Formula; Space group; System; Theory; Remark; Result
Ta₄N₅; #87; migration of the carbon interstitial, kick-out path with C replacing lattice N, fastest axis [001], CH₄ and H₂ partial pressures of 1 bar each, dilute limit, compound formation neglected; PBEsol + harmonic transition-state theory on rescaled r2SCAN geometries and vibrations; not checked against measurements; "log₁₀ of the permeability Φ (atoms m⁻¹ s⁻¹) at 100 °C -69.8; log₁₀ of the permeability Φ (atoms m⁻¹ s⁻¹) at 400 °C -26.3; log₁₀ of the permeability Φ (atoms m⁻¹ s⁻¹) at 800 °C -6.0"
Os₂Al₃; #139; freestanding [100]-oriented nanowire, 1.34 nm in diameter,, 32 atoms per unit cell, composition Al₁₉Os₁₃, T = 300 K, transport along the wire axis; r2SCAN; "not checked against measurements; magnetic here, unlike the bulk, perhaps spuriously; functionals differ widely on its moments; its moments gain little, and may vanish with more k-points"; "Sharvin conductance 10.5 G₀; G_ballistic/A 0.580 ×10¹⁵ S/m²; ballistic G/A as a fraction of the bulk value 1.09; conductivity relative to bulk at the same constant relaxation time 0.826; majority-spin fraction of the ballistic conductance 50 %"
thermal ALD of molybdenum on Mo(110) with Cp2MoH2 as the precursor, NH₃ as the first reactant gas and H₂ as the second; -; doses: 10 Pa for 2 s then 100 Pa for 10 s then 100 Pa for 10 s, with 5 s purges; a mean-field microkinetic model on r2SCAN+rVV10//rev-vdW-DF2 (worse than guessing on published processes); "this model missed its lab check; the precursor already loosens a ligand as it lands; the model has no sink for the precursor's carbon, so any that stays limits growth; no growth of Mo, with solid C favoured; that may be false, as this functional puts deposition too far uphill"; net Mo growth per cycle at 100 °C 0.00 atoms/nm²
zinc-blende aluminum arsenide; -; pair made of an aluminum monovacancy and a silicon-for-aluminum substitution (V(Al)–Si(Al)), charge -2, atom: As with 1 Si at 2.33 Å and 2 Al at 2.46 Å, 2.3 Å from the defect; PBEsol ΔSCF on r2SCAN geometries; "such values missed their lab check; one k-point can split like atoms by about 0.3 eV"; As 3d binding energy shift with respect to the pristine bulk -0.81 eV
reaction Co(acac)2(g) + 0.6735 SiH(CH3)3(g) → Co(s) + 0.6735 Si(CH3)3(OC(CH3)(CHC(CH3)(O)))(g) + 0.9388 CHCCHCO(g) + 6/7 CO2(g) + 2.02 CH4(g); -; acac: acetylacetonate; ωB97M(2) with measured sublimation enthalpies; the same calculation in ωB97M-V missed its lab check; heat of reaction at 298 K (ΔH) 1.89 eV
ordered Hf₀.₅Zr₀.₅O₂; #65; platinum-for-hafnium substitution (Pt(Hf)); r2SCAN; the spin is unsure; "N_unpaired (q = +2) 2; N_unpaired (q = +1) 1; N_unpaired (q = 0) 0.0; N_unpaired (q = -1) 1; N_unpaired (q = -2) 0.0; N_unpaired (q = -4) 0.0"
adsorbate-free MgO(100); -; ordered monolayer of the thiol C8H18S (R-SH → RS* + H*, R = octyl, H* on a surface anion), Γ = 4.55 molecules nm⁻², 2/cell; rev-vdW-DF2; "this kind of calculation missed its lab check; protons moved, so the layer isn't quite the equation's product"; monolayer thickness d between the uppermost atoms of the uncoated substrate and of the molecules, neglecting H 10.9 Å
amorphous Ga-Zn oxide (Ga:Zn = 1:5); -; "O atom (bonded to 4 Zn; 3.15 Å from the defect) at an O vacancy (charge +2; the missing O was bonded to 5 Zn; nearest metals Zn at 2.3 Å, Zn at 2.3 Å, Zn at 2.4 Å, Zn at 2.6 Å and Zn at 2.7 Å)"; LAK on r2SCAN geometries; "such values missed their lab check; a learned potential made the glass; includes a lasting rearrangement of the glass"; NQCC C_Q for ¹⁷O -2.73 MHz
interstitial H near the interface of HfO2 on Si(001); -; 0.8 Å into the amorphous HfO2 from interface 2, the lower (001) face of Si against HfO2, bonded to 1 O at charge +1, bonded to 2 Hf at charge -1; HSE06; "one site in one model; shallow levels aren't counted; its depth differs with its charge"; "stable charge state at the Si VBM 1 e; q(EF = EC), Si -1 e"
shorted metal-ferroelectric-metal structure of Pca2_1 ZrO₂(111) with Ru(0001) as top and bottom electrodes; -; 6 cation planes thick, hcp Ru strained to fit the film, abrupt single-domain model, polarization counted from cubic fluorite, with 1 O added for each outermost cation at its top interface, polarized away from the top interface, planes counted from the interface that the polarization points away from; r2SCAN+rVV10; not checked against measurements; "DOS at the Fermi level in cation layer 1 0.0054 per eV per cation; DOS at the Fermi level in cation layer 2 0.00028 per eV per cation; DOS at the Fermi level in cation layer 3 2.2e-05 per eV per cation; DOS at the Fermi level in cation layer 4 0.00022 per eV per cation; DOS at the Fermi level in cation layer 5 0.0041 per eV per cation; DOS at the Fermi level in cation layer 6 0.089 per eV per cation"
a-Ga-Zn-O (cation ratio Ga:Zn = 1:1); -; "Zn atom (neighbours O at 1.96, 1.99 and 2.10 Å; H at 1.57 Å; nearest metal Zn at 2.59 Å; 1.57 Å from the defect) at interstitial H (charge -1; as H on metal; nearest metals Zn at 1.6 Å, Zn at 2.0 Å, Zn at 3.2 Å, Ga at 3.2 Å and Zn at 3.5 Å)"; HSE06 on r2SCAN geometries; "such values missed their lab check; a learned potential made the glass; usually not the lowest form at this charge"; "C_Q(⁶⁷Zn) -33.6 MHz; quadrupole asymmetry parameter η 0.83"
amorphous HfO₂ surface model (OH coverage = 6.7 nm⁻²); -; "band of the bend of OH bonded to two Hf (mixed with the Hf-O stretch of OH bonded to two Hf; the 6th highest in wavenumber of 6 such; one mode per cell) at the reacting site before the step O-H* + O-HfCl3* → (O)2HfCl2* + HCl (earlier: HfCl4 binds at O-H and loses Cl as HCl), 1.2 nm² per periodic cell"; PBEsol; "such values missed their lab check in r2SCAN+rVV10; one small patch, and a learned potential made the glass"; ω_harm 481 1/cm
monoclinic zirconia; #14; pair made of a nitrogen-for-oxygen substitution and a germanium-for-zirconium substitution (N(O)–Ge(Zr)), charge +4, at a 3-fold site of O, C1 symmetry, local vibrational mode: the 2nd highest of 2, mainly a stretch of O-N; RPBE at r2SCAN's lattice; its lab check passed, but had no case like this; harmonic vibrational wavenumber 1002 1/cm
amorphous InGaZnO_x (In/Ga/Zn molar ratio 1/4/1); -; "O atom (bonded to 1 In and 3 Ga; to 1 In and 2 Ga without the defect; 2.41 Å from the defect) at interstitial H (charge -1; as H on metal; nearest metals Ga at 1.6 Å, Ga at 1.6 Å, Ga at 2.5 Å, Ga at 3.1 Å and Ga at 3.3 Å)"; r2SCAN; "not checked against measurements; a learned potential made the glass; usually not the lowest form at this charge; includes a lasting rearrangement of the glass; without the cell's charged background, about 0.2 eV higher per unit of positive charge; with the core hole its sign may differ"; "initial-state contribution to the O 1s binding energy shift from the average over O atoms in the defect-free film -0.21 eV; O 1s binding energy shift without final-state effects, relative to the same atom in the absence of the defect -0.27 eV"
amorphous In-Ga-Zn oxide (In:Ga:Zn = 1:1:4); -; "O atom (bonded to 2 In and 2 Zn; 3.16 Å from the defect) at an O vacancy with one H 3.6 Å away (charge -1; as H on metal; the missing O was bonded to 2 In and 2 Zn; the metals nearest to the vacant site are In at 1.8 Å, In at 2.1 Å, Zn at 2.3 Å, Zn at 2.4 Å and In at 3.5 Å)"; r2SCAN; "such values missed their lab check; a learned potential made the glass; it may ionize in a larger cell; metals trap two of the electrons, and in HSE06 such forms are almost never as stable as charge +1"; "NQCC C_Q for ¹⁷O 2.67 MHz; quadrupole asymmetry parameter η 0.27"
hydroxylated wurtzite ZnO(0001), with 5.6 bridging OH per nm²; -; "Sn atom (in C2H7OSn; bonded to O and 2 C, and to O of the surface) of the adsorbed product of the step O-SnMe3* + H2O → O-SnMe2(OH)* + CH4 (earlier: SnMe4 binds at O-H and loses Me as CH4), coverage 0.92 per nm²"; r2SCAN ΔSCF on r2SCAN+rVV10 geometries; "its lab check passed, but had no case like this; the slab has an unscreened polarization field; the slab's own field lowers the top's lines by roughly 0.2 eV against the substrate's; its calibration, in a metal, may not carry over; the product may have lower forms"; Sn 3d5/2 core ionization energy (relative to the vacuum level of the surface with no adsorbate, calibrated using one experimental peak) 489.95 eV